1. In₂Ta₃Te₆ (R32): r2SCAN+rVV10 number of electrons in occupied 5s states per In atom 1.8, In 5s-band center vs. EF (occupied states) -4.03 eV, number of electrons in occupied 5p states per In atom 1.3, number of electrons in occupied 5d states per Ta atom 4.2, Ta 5d-band center vs. EF (occupied states) -2.27 eV, number of electrons in occupied 5s states per Te atom 1.7
2. Bi3Te4 (Cmmm): r2SCAN+rVV10 ρλ figure of merit along the worst transport axis 19.8 ×10⁻¹⁶ Ω m²
3. LiPd₆Pt (Fm3̄m): r²SCAN DOS at EF 1.33 per eV per atom
4. IrNbTa₆ (Cmmm): r²SCAN second-order elastic constant C44 63.0 GPa, second-order elastic constant C55 56.9 GPa, second-order elastic constant C66 47.9 GPa
5. Cl₆MgTlY (P3̄1c): r2SCAN+rVV10 ab-plane hole mass 1.2 m₀, c-axis hole mass mh,c 0.71 m₀
6. CuInMg₄ (C2/c): r²SCAN computed energy band gap 0.00 eV
7. BrF₂Hg₂ (P1̄): r2SCAN+rVV10 computed energy band gap 2.12 eV
8. Lu₂O₇Pd₂ (Fd3̄m): r²SCAN mean Bader effective charge QB of Lu 2.25 e, mean Bader effective charge QB of Pd 1.52 e, mean Bader effective charge QB of O -1.08 e
9. Au₂MgMnO₆ (C2/c): r2SCAN+U B/G ratio 1.69, speed of longitudinal sound waves 4.68 km s⁻¹, S-wave velocity VS 2.69 km s⁻¹, average sound velocity 2.99 km s⁻¹, Debye temperature 391 K, κL,min 1.1 W/(m K)
10. FeGe₂Ni₉ (P4/mmm): r²SCAN absorptive part of the interband relative permittivity at 0.5 eV 53, absorptive part of the interband relative permittivity at 0.75 eV 77, absorptive part of the interband relative permittivity at 1 eV 77, absorptive part of the interband relative permittivity at 1.25 eV 68, absorptive part of the interband relative permittivity at 1.5 eV 47, absorptive part of the interband relative permittivity at 2 eV 28
11. BHf₂Ir₄Ni₂ (I4/mmm): r²SCAN R at λ = 450 nm 54 %, R at λ = 550 nm 55 %, R at λ = 633 nm 53 %, R at λ = 650 nm 53 %
12. B₃Fe₁₀Ga (Fm3̄m): r²SCAN local magnetic moment on Ga -0.08 Bohr magnetons, local magnetic moment on B -0.22 Bohr magnetons